DFT results

Formula & System & Theory & Result \\
\hline
product complex of the gas-phase protolysis W((CH3)3CN)2(N(CH3)2)2 + HI → W((CH3)3CN)2(N(CH3)2)I + HN(CH3)2 & calculated as a singlet & ωB97X-D3(BJ) & interatomic distance R(W-N) for the bond cleaved during the reaction 2.32 angstrom; W-N Mayer bond order (bond broken by the reaction) 0.41; interatomic distance R(H-I) for the bond cleaved during the reaction 2.74 angstrom; H-I Mayer bond order (bond broken by the reaction) 0.03; distance between the W and I atoms that become bonded in the reaction 2.79 angstrom; W-I Mayer bond order (bond formed by the reaction) 0.79 \\
second transition state in the aqueous cleavage of the W-N bond of WO2(OH)-NHWO2OH (a cluster model of the oxidised surface of a nitride of W) by F⁻ & 3 further explicit waters, etchant at 1 mol/L, a path on which the metal first binds the new group; at this point: W-N breaks & B3LYP-D4/C-PCM & internuclear distance of the scissile W–N bond to the leaving group 3.514 angstrom; magnitude of the imaginary wavenumber 80 cm⁻¹ \\